DFT results

PbAt$_4$O$_{12}$ (P$\bar{1}$, No. 2) / r²SCAN / average volume per atom: 15.9 Å³ per atom
Sm$_2$Fe$_2$O$_3$Se$_2$ (I4/mmm, No. 139) / HSE (remark: 4f levels left out) / calculated minimum direct band gap: 2.97 eV
PdPtAgIn (F$\bar{4}$3m, No. 216) / r²SCAN / occupation n_5s per In atom: 1.2 / occupied In 5s band center relative to the Fermi level: -6.49 eV / occupation n_5p per In atom: 2.2 / occupied In 5p band center relative to the Fermi level: -3.88 eV
Ti$_3$Zn$_4$Ga$_2$ (C2/m, No. 12) / r²SCAN / shear modulus G: 87.1 GPa / Young's modulus: 211 GPa / Poisson's ratio ν: 0.21 / density ρ: 6.70 g/cm³ / incompressibility K: 122 GPa / A^U: 0.05